Compound & System & Theory & Remark & Result \\
\hline
Cr–Te pair (neutral atoms, isolated) & lowest electronic state found, classical scattering, repulsive part of the potential, vs. center-of-mass energy & scalar-relativistic MP2 & not checked against measurements & cross section for momentum transfer at an energy of 100 eV 4.60 Å² \\
CH4 adsorbed on Al-terminated θ-CuAl2(001) precovered with 4.1 CH3 per nm² & 1.46 nm² cell & r2SCAN+rVV10//rev-vdW-DF2 & the same calculation in rev-vdW-DF2 missed its lab check on clean surfaces; the surface itself rearranges & surface binding energy of the adsorbate, E$_{b}$ (negative if bound) -0.43 eV; ΔΔE_ads vs. clean surface (positive = weaker binding) -0.31 eV \\
the aqueous cleavage of the Si-N bond of Si(NHSiH3)3-NH2 (a cluster model of silicon nitride) by water (helped by ethylenediamine) & 3 further explicit waters, etchant at 1 mol/L, associative path & LC-ωPBE-D3(BJ)/SMD//B3LYP-D4 & this method missed its lab check; in ωB97M-V/SMD it lies below a neighboring minimum, so is no barrier from that side & Gibbs energy ΔG of the Si–N bond-breaking transition state TS3 at 25 °C referenced to infinitely separated reactants 16.6 kJ/mol \\
S substituting for Ni at the coincidence interface of NiAl(110) with bcc Ta(110) & one solute atom per 0.70 nm², matched at 2:3 surface cells, rotated by 0°, Ta strained by 0.1% and 0.1% & r2SCAN meta-GGA & this method missed its lab check; an idealized interface, with no sites tried inside the Ta; the conductor would break within itself first & Δ(2γ_int) per solute atom in the Rice-Wang model, solute on the Ta fracture surface (negative = embrittling) -2.75 eV; work of separation with solute minus that without, per area (solute on the Ta side of the fracture) -0.63 J m-2 \\
bond scission of adsorbed CHCHCHCHC(C)O that gives CCHCHCHC(C)O* and H* on iridium (211) & - & optB88-vdW//rev-vdW-DF2 & not checked against measurements & surface reaction energy ΔE, each adsorbate in its own cell -0.11 eV \\
Ga,Sc-codoped polar orthorhombic (Pca2_1) Hf$_{0.5}$Zr$_{0.5}$O$_{2}$ with Ga on 6.25% and Sc on 6.25% of the cation sites and compensating vacancies on 3.12% of the O sites & zero pressure, one Hf$_{14}$Zr$_{14}$Ga$_{2}$Sc$_{2}$O$_{62}$ SQS & r2SCAN+rVV10 & a more distorted form of the stress-free polar phase is lower & effective coordination number (ECN) of Ga 4.9; mean bond distance of Ga to its bonded neighbours 1.963 Å; effective coordination number (ECN) of Hf 6.5; mean bond distance of Hf to its bonded neighbours 2.120 Å; effective coordination number (ECN) of Zr 6.5; mean bond distance of Zr to its bonded neighbours 2.133 Å \\
[Fe(CN)$_{5}$(H$_{2}$O)]²⁻(aq) & octahedral, doublet, ligand bound by 5 C; ligand, in any protonation state: cyanide & ωB97M-V/SMD//B3LYP-D4 with 12 explicit outer waters & - & total charge on the outer waters from IAO population analysis -0.20 e \\
amorphous InGaZnO$_{4}$ generated with a cooling rate of 270 K/ps & Ga atom (bonded to 4 O; 3.55 Å from the defect) at an O vacancy (charge 0; the missing O was bonded to 2 In and 1 Ga; nearest metals Ga at 1.6 Å, In at 1.7 Å, In at 2.5 Å, In at 3.5 Å and In at 3.5 Å) & HSE06 on r2SCAN geometries & such values missed their lab check; a learned potential made the glass & ⁷¹Ga quadrupolar coupling constant C_Q 19.1 MHz \\